DFT results

At the r2SCAN ΔSCF on HSE06 geometries level, an O atom (bonded to 2 Al at 1.80 to 1.88 Å and 1 Zn at 1.90 Å; 2.8 Å from the defect's centre; 0.1 Å into the amorphous InGaZn4O7 from the interface) at C on O's site with added H (charge +4; spin moment 1 μB; 1.6 Å into the amorphous InGaZn4O7 from the interface) in a stack of Al2O3 on InGaZn4O7 (both amorphous) (remark: atoms' shifts narrowly missed their lab check; one small model of the interface; the mean of any spin-split line; includes a wider rearrangement of the stack; a lower structure may be missing) shows a core-level shift (CLS) of O 1s from its mean binding energy inside the pristine (defect-free) amorphous InGaZn4O7 of 0.90 eV.
At the r2SCAN+rVV10 level, a substrate-free HfO2 film with a thickness of 6 cation layers, cut parallel to the (100) plane of the polar Pca21 crystal (polar c axis, +1.5% in-plane biaxial strain, unpassivated) (remark: not checked against measurements; it may have no barrier to the lower form; only metastable) shows a polar displacement at the film center normalized to the bulk value (along the bulk polar direction) of 84 %, a magnitude of the cation off-centring relative to the anions, parallel to the surface, at the centre of the film of 0.234 angstrom and an out-of-plane polar displacement of cations relative to anions at the film centre (magnitude) of 0.000 angstrom.
According to optB88-vdW//rev-vdW-DF2, the reaction Mo(N(CH3)2)4* → Mo(CH3NCH2)(N(CH3)2)3* + H* on Mo(111) (remark: the same calculation in rev-vdW-DF2 missed its lab check) has a barrier height from the adsorbed reactant to the transition state of 0.33 eV and an ETS relative to the gas-phase reactant of -3.25 eV.
According to r²SCAN, an O atom (bonded to 1 In and 3 Zn; 2.75 Å from the defect) at interstitial H (charge -1; as H on metal; nearest metals Zn at 1.7 Å, Zn at 1.8 Å, In at 2.6 Å, In at 2.9 Å and Ga at 3.0 Å) in amorphous In-Ga-Zn oxide (In:Ga:Zn = 5:1:6) (remark: such values missed their lab check; a learned potential made the glass; usually not the lowest form at this charge; the sign means little, as η is near 1) has a NQCC C_Q for ¹⁷O of -2.59 MHz and an electric field gradient asymmetry parameter of 0.94.
According to ωB97M-V/C-PCM//B3LYP-D4, the oxidative attack of H2O2 on the Ga–As bond of the Ga(OH)2(H2O)–AsH2 cluster model of GaAs in water (1 M etchant, +2 explicit H2O, multi-step oxidation) (remark: this method missed its lab check; B3LYP-D4 and ωB97M-V disagree, so the saddle may be misplaced; probably too high, as this functional overestimates saddles with a long O-O bond; the metal has fewer neighbors than in many solids, so may react far more easily than its film; the metal may hold too few waters; ωB97M-V's barriers on metals are below measured ones) has a largest free energy barrier at 25 °C measured from the reactants or any preceding minimum of 110.1 kJ mol⁻¹ and a per-bond log10 TST rate (rate in s⁻¹) for 1 M etchant at T = 25 °C of -6.5.
At the CCSD(T)//ωB97X-D3(BJ) level, the splitting of a free PBr2 molecule into neutral PBr and Br fragments (remark: not checked against measurements) shows a BDE(0 K) of 2.57 eV.
According to DFT-LDA, silver tantalate (R-3c) (remark: the same calculation in r2SCAN+rVV10 missed its lab check; the soft mode is very sensitive to the pseudopotentials) has a static dielectric constant (at 0 K) of 221.0.
At the a mean-field microkinetic model on optB88-vdW//rev-vdW-DF2 (worse than guessing on published processes) level, thermal ALD of Ru on Ru(0001) from Ru(acac)2(CO)2, then O2, then H2 (doses: 10 Pa for 2 s then 100 Pa for 10 s then 100 Pa for 10 s, with 5 s purges, acac: acetylacetonate) (remark: this model missed its lab check; the model has no sink for the precursor's carbon, so any that stays limits growth; self-limited growth) shows a net GPC (Ru, 200 °C) of 1.7 atoms/nm², a net GPC (Ru, 300 °C) of 1.9 atoms/nm² and a net GPC (Ru, 400 °C) of 2.0 atoms/nm².